At the r2SCAN+rVV10 level, a surface Al atom (bonded to 6 Al, and to C of the adsorbate; 0.6 Å above the adsorbate-free surface's top heavy atom) beside the adsorbed product of the step AlMe3 → AlMe2* + Me* on bare Al(111) (coverage 0.91 per nm²) (remark: the product may have lower forms) shows an Al-Al bond length (min) of 2.88 Å, a max. Al-Al bond distance of 2.89 Å and a substrate–adsorbate bond distance d(Al–C) of 2.01 Å.